DFT results

[HSE] SnGe4SSe4 [R3m, no. 160], uniaxial strain ∥ [0001]: -3%: calculated bandgap = 0.6 eV
[LDA] KCaScF6 [P-6]: volume = 11 Å³ per atom
[GGA-PBEsol] RhIr2Mg3 [P4/mmm, no. 123]: lowest Γ-point phonon frequency excluding acoustic modes (imaginary reported as negative) = 93.70 cm-1
[MACE-MPA-0 (machine-learned potential)] Ti2FeIr2PtAl2 [P-4m2, no. 115]: volume = 14 Å³ per atom